1. InP(110) surface carrying 2.7 adsorbed chlorine atoms per nm², with no adsorbates beforehand, surface unit cell of 1.47 nm²: r2SCAN+rVV10 (remark: a rebuilt layer, which a real surface needn't reach; this method missed its lab check on level shifts) E_VBM − E_vac for the upper half of the slab -6.18 eV, E_LUMO − E_vac for the upper half of the slab -4.64 eV
2. CFClBr + Cl channel of gas-phase CFCl2Br dissociation: ωB97M-V//ωB97X-D3(BJ) (remark: not checked against measurements) dissociation energy at 0 K 3.23 eV
3. bare W(110) surface, reaction Hf(NMe2)4 → C8H23HfN4* + H* (by C-H scission; Hf(NMe2)4 = tetrakis(dimethylamido)hafnium) at a full inhibitor layer of benzenethiol (bound by PhSH → C6H5* + S* + ½ H2; 2.0 per nm²), less one molecule per cell,, 1.48 nm² surface unit cell: rev-vdW-DF2//r2SCAN+rVV10 (remark: not checked against measurements) saddle-point energy relative to the isolated reactants -0.81 eV, E_TS − E_IS, with the adsorbed state as initial state (IS) 0.51 eV, TS energy on the inhibited surface relative to that on the uninhibited surface, each at its best site 2.23 eV, reaction energy to the adsorbed products, relative to the separated reactants -1.82 eV
4. acid dissociation [PbCl2(H2O)] ⇌ [PbCl2(OH)]⁻ + H⁺ in water: PBE0-D3(BJ)/SMD//B3LYP-D4 with no outer waters and a literature proton hydration energy (remark: the same calculation in ωB97M-V/SMD missed its lab check; the method's mean absolute error on like measurements is 4.1 log units) dissociation constant (pKa, 25 °C) 10.9
5. antipolar orthorhombic HfO2 (Pbca) with 6.25% of the cations replaced by Ta and 3.12% of the anions by N, fully relaxed, single Hf30Ta2O62N2 SQS: LDA (remark: not checked against measurements) shortest axis of the pseudocubic unit cell 4.943 Å, middle pseudocubic lattice parameter 5.000 Å, longest pseudocubic lattice parameter 5.170 Å
6. N3≡Ga• dangling bond near the SiO2/GaN polar-face interfaces, interface 1 (SiO2 on Ga-polar GaN(0001)), 0.7 Å into the GaN: r²SCAN (remark: one site in one model; the same calculation in HSE06 failed its lab check on Si and SiC) effective correlation energy U for defect charge q = 0 0.76 eV
7. dissociative ionization of gas-phase SiFClI by electron impact to give SiClI⁺ + F + 2e⁻: PBE0-D3(BJ)//ωB97X-D3(BJ) (remark: not checked against measurements) thermochemical threshold at 0 K 13.63 eV
8. amorphous In-Ga-Zn oxide (In:Ga:Zn = 5:1:3), In atom (with a share of the trapped electrons; neighbours O at 2.13, 2.23, 2.29, 2.31 and 2.50 Å; nearest metal In at 2.98 Å; 1.99 Å from the defect) at an O vacancy (charge 0; the missing O was bonded to 2 In, 1 Ga and 1 Zn; nearest metals In at 1.6 Å, In at 2.0 Å, Zn at 2.5 Å, Ga at 2.8 Å and Zn at 3.6 Å): HSE06 on r2SCAN geometries (remark: such values missed their lab check, which had only other elements; a learned potential made the glass) C_Q(¹¹⁵In) 172 MHz, asymmetry η_Q of the quadrupole coupling tensor 0.44
9. anatase TiO2 in I41/amd, interstitial Ni: HSE06 (remark: a further charge may be stable; a lower state may be missing; this method missed its lab check) most positive stable charge 4 e, lowest thermodynamically stable charge state 0.00 e
10. NiSi2 in Fm-3m, Sb_Ni: PBEsol (remark: not checked against measurements) defect relaxation volume 26.6 Å^3, dE_f/dε for biaxial strain in the (001) plane, tension positive -153 meV/%, formation energy change per unit tensile strain under [100] uniaxial stress -44 meV/%
11. gas-phase dissociative electron attachment e⁻ + WOF4(OMe2) → WF4(OMe2) + O⁻: B2GP-PLYP-D3(BJ)//ωB97X-D3(BJ) (remark: not checked against measurements) thermochemical threshold at 0 K 6.28 eV
12. amorphous In-Ga-Zn-O (In:Ga:Zn = 1:3:6), O atom (neighbours Zn at 1.85 Å (which has 3 O), Zn at 1.90 Å (4 O), Zn at 1.94 Å (4 O); 2.64 Å from the defect) at an O vacancy holding one H (charge +1; as H on metal; the missing O was bonded to 1 In, 1 Ga and 1 Zn; nearest metals Ga at 2.0 Å, Zn at 2.3 Å, In at 2.7 Å, Zn at 3.3 Å and Zn at 3.5 Å): HSE06 on r2SCAN geometries (remark: such values missed their lab check; a learned potential made the glass; includes a lasting rearrangement of the glass) ¹⁷O quadrupole coupling C_Q (eQV_zz/h) 4.05 MHz, asymmetry η_Q of the quadrupole coupling tensor 0.78
13. amorphous In-Ga-Zn oxide (In:Ga:Zn = 3:1:1), Ga atom (bonded to 4 O at 1.78 to 2.12 Å), defect-free, quenched sample 4: HSE06 on r2SCAN geometries (remark: such values missed their lab check; a learned potential made the glass) ⁷¹Ga quadrupole coupling C_Q (eQV_zz/h) 38.4 MHz
14. amorphous SiO2 with 4.1 OH/nm², reaction O-H* + MoCp2H2 → O-MoH(C5H5)2* + H2 (MoCp2H2 = bis(cyclopentadienyl)dihydridomolybdenum) at a full inhibitor layer of bis(dimethylamino)dimethylsilane (bound by SiMe2(NMe2)2 + H* → SiC4H12N* + C2H7N; 2.1 per nm²), 1.45 nm² surface unit cell, gas-phase pressure of 10 Pa: transition-state theory on r2SCAN+rVV10 (remark: not checked against measurements; a spectator ligand has slipped on or left its metal; an unconfirmed saddle; one patch of a glass that a learned potential made; the separated products may be too high; the slab has a lower form; with estimated vibrations) log10 of the net turnover frequency in s⁻¹ at 150 °C, neglecting competing reactions -27.7, log10 of the net turnover frequency in s⁻¹ at 250 °C, neglecting competing reactions -22.5, log10 of the net turnover frequency in s⁻¹ at 350 °C, neglecting competing reactions -18.9
15. isolated Ga⁰–Ga⁰ atom pair, lowest state found, E(AB) − E(A) − E(B): scalar-relativistic PBE0 (remark: not checked against measurements) interaction energy ΔE_int at 0.6 Å 835.3 eV, interaction energy ΔE_int at 0.7 Å 483.6 eV, interaction energy ΔE_int at 0.8 Å 291.7 eV, interaction energy ΔE_int at 0.9 Å 172.2 eV, interaction energy ΔE_int at 1 Å 102.7 eV, interaction energy ΔE_int at 1.1 Å 63.06 eV
16. initially bare bixbyite In2O3(111), after replacing 5.1 O per nm² by 2 Cl each, 1.78 nm² cell: rev-vdW-DF2//r2SCAN+rVV10 (remark: a rebuilt layer, which a real surface needn't reach) shift of the vacuum level from the unmodified surface, relative to the potential deep in the slab 1.56 eV